Task: estimate the DFT (r2SCAN) result for Sn4Ti6Hf (R-3m).
Answer: bulk modulus 110 GPa

Task: estimate the DFT (PBEsol) result for the (110) ReW2Ti surface (Immm).
Answer: surface energy 3.6 J/m²

Q: What does hybrid DFT (HSE06) give for Ti3CaSr2O9 (P4/mmm)?
A: The calculated least direct gap is 3.79 eV.

Q: What does DFT (LDA) give for the (001) TaHf4N4 surface (I4/m)?
A: The surface energy is 2.0 J/m².

Q: What does DFT (r2SCAN) give for the (21-30) Sc3SiN2 surface (P63/mmc)?
A: The surface energy is 1.7 J/m².

Q: What does DFT (r2SCAN) give for ZnAg3 (Cmce)?
A: The shear modulus is 32 GPa and the Young's modulus is 88 GPa.

Task: estimate the r2SCAN+D4 result for La3C2 (R-3m).
Answer: net magnetic moment 0.0 μB per atom

Q: What does the study of doping limits (r2SCAN, against HSE06's band edges) give for wurtz-stannite CdAg2GeS4?
A: The n-type doping limit below the conduction-band bottom is 0.35 eV and the p-type doping limit above the valence-band top is 0.20 eV.

Q: What does DFT (r2SCAN) give for Ga5AgSe4S4 (P-42m)?
A: The density is 4.54 g/cm³, the energy above competing phases is 13 meV/atom and the cohesive energy is 3.48 eV/atom.

Task: estimate the r2SCAN+rVV10 result for CuAl2-type NiTa2 (I4/mcm).
Answer: density 15.19 g/cm³, energy above competing phases -58 meV/atom, cohesive energy 7.45 eV/atom and states at Fermi level 0.84 per eV per atom

Task: estimate the the study of doping limits (r2SCAN+rVV10, against HSE06's band edges) result for CuGa2AsTe2 (I-4m2).
Answer: n-type doping limit below the conduction-band bottom 0.39 eV, p-type doping limit above the valence-band top -0.37 eV and higher doping limit 0.39 eV

Experimentally, Cu2GeTe3 (phase not stated) has a formation enthalpy of -92 kJ/mol (298 K, EMF).
Task: estimate the DFT (PBEsol) result for Cu2GeTe3 (Imm2) (compare: mixture).
Answer: volume in PBEsol 26.17 Å³ per atom and formation energy in PBEsol -0.051 eV per atom

Q: What does DFT (r2SCAN) give for Bi3Ta12NbO36 (P1) (remark: the magnetic order is undecided)?
A: The largest atomic moment is 1.06 μB, the magnetisation is 0.04 T and the lead of parallel spins over the best other order is 0.0 meV per magnetic atom.

Q: What does r2SCAN+rVV10 give for Nd4ZnTe3 (Cmmm)?
A: The shear modulus is 31 GPa and the Young's modulus is 78 GPa.

Q: What does r2SCAN+rVV10 give for AgTe2 (C2/m)?
A: The formation energy is 0.0 eV per atom.

Q: What does r2SCAN+rVV10 give for BiAlCdTe (Pmn21)?
A: The net magnetic moment is 0.0 μB per atom.